First-principles data

| formula | symmetry | case | theory | remark | result |
|---|---|---|---|---|---|
| antiferrodistortive TiSrO3 | - | H(i)⁰, 40-atom cell | DD-r²SCANH | doubtful | net spin moment of the cell 0.000 μB; largest spin moment on one atom 0.056 μB |
| BiRuO4 | Cmcm | - | DFT-HSE06 | - | magnetic moment 0.31 μB/atom |
| IrSr3LiO6 | R-3c | La(Sr), 1 in 12 | vdW-DF | - | density of states within about 0.4 eV of the Fermi level 0.395 states/eV per atom; spin polarisation near the Fermi level -51.16 %; net spin moment of the cell 6.958 μB; largest spin moment on one atom 0.939 μB |
| TaNb2 | Cmmm | - | DFT-PBEsol | - | formation energy 0.00 eV/atom |
| CaRbCl3 | R3c | Rb(i)⁰, 30-atom cell, from the pure elements | PBEsol+D3 | doubtful: it includes the strain energy of another functional's geometry | formation energy 1.51 eV |
| Ga4NAs3 | Amm2 | - | DFT (LDA) | - | density of states within about 0.4 eV of the Fermi level 0.145 states/eV per atom |
| MnAu5In | P4/mmm | - | DFT-PBEsol | doubtful | magnetocrystalline anisotropy (positive for an easy axis) -0.009 meV/atom; magnetocrystalline anisotropy per volume (positive for an easy axis) -0.076 MJ/m³ |
| (010)-oriented IrP2 surface | P21/c | 11.6 Å film | PET-OMAD-S (machine-learned potential) | - | surface energy 1.92 J/m2 |
| AgCuAl4 | P3m1 | (11-20) surface, 7.1 Å film | DFT-PBEsol | doubtful | density of states within about 0.2 eV of the Fermi level 0.390 states/eV per atom |
| Pt3NiRh6Ir4 | P1 | - | HISS | - | calculated band gap 0.00 eV |
| In2MgSr3 | P4/mmm | - | DFT-PBEsol | - | formation energy -0.33 eV/atom |
| NiSr2Si3 | Pmm2 | Co(Ni), 1 in 4 | DFT-HSE06 | - | density of states within about 0.4 eV of the Fermi level 0.312 states/eV per atom |